Computed values

- ordered In0.75Ga0.25P(010) surface (space group Cm, No. 8), d_slab = 6.1 Å: PBEsol conduction band minimum below the vacuum level 4.76 eV